DFT results

| crystal | space group | case | functional | remark | electron affinity [eV] |
|---|---|---|---|---|---|
| Bi$_3$InO$_6$ | R-3 | (21-34) surface, top layer O, then O and Bi$_2$O, from the bulk band edges | DFT-r2SCAN | - | 2.44 |
| 1:2 ordered perovskite Ba$_3$MgNb$_2$O$_9$ | - | (01-12) surface, top layer half a plane of O, then BaNbO, from the bulk band edges | DFT-HSE06 | - | 2.13 |
| Er3CuSnS7 | P63 | (10-10) surface, ending in S over S and Er, from the bulk band edges | DFT-HSE06 | 4f levels left out | 3.72 |
| BaMgNiF$_6$ | P-31c | (10-11) surface, top layer F, then F and Mg, from the bulk band edges | r2SCAN+U | - | 2.01 |
| orthorhombic ZnSiN2 | Pna21 | (010) surface, ending in N over ZnSi, from the bulk band edges | DFT-HSE06 | - | 2.28 |
| MgHg$_2$Te$_3$ | Cmc2$_1$ | (1 0 0) surface, top layer HgTe, then MgTe, from the bulk band edges | r2SCAN+rVV10 | - | 4.68 |
| CuO | P4$_2$/mmc | (2 0 1) surface, top layer O, then Cu, from the bulk band edges | DFT-HSE06 | - | 4.47 |
| Zn$_2$SnGeN$_4$ | I-4 | (0 0 1) surface, top layer Zn (out of ZnSn), then 2 N, from the bulk band edges | DFT-r2SCAN | - | 3.90 |
| NbN | I4$_1$md | (1 0 3) surface, top layer Nb, then NbN, from the bulk band edges | DFT-HSE06 | - | 3.75 |
| WSiO$_5$ | C2/c | (1 0 -1) surface, top layer half a plane of SiO, then O, from the bulk band edges | DFT-HSE06 | - | 6.38 |
| SeS | Fddd | (133) surface, ending in SeS over SeS and SeS, from the bulk band edges | DFT-HSE06 | - | 3.63 |
| BaSiO3 | C2/c | (110) surface, ending in half a plane of Ba over O, O, Ba and Si, from the bulk band edges | DFT-HSE06 | - | 0.19 |
| Ga$_2$Al$_4$O$_9$ | P-3c1 | (10-10) surface, top layer O, then Al$_2$O$_2$, from the bulk band edges | DFT-HSE06 | - | 2.19 |
| ordered Hf$_{0.25}$Zr$_{0.75}$O$_2$ | I-42m | (0 0 1) surface, top layer 2 O, then 2 Zr, from the bulk band edges | DFT-r2SCAN | - | 3.45 |
| C40 CrSi$_2$ | P6$_2$22 | (10-10) surface, top layer half a plane of Si, then Cr, from the bulk band edges | DFT-r2SCAN | - | 3.90 |
| BiNbO$_4$ | C2/c | (1 0 0) surface, top layer half a plane of Bi, then O, from the bulk band edges | DFT-r2SCAN | - | 2.15 |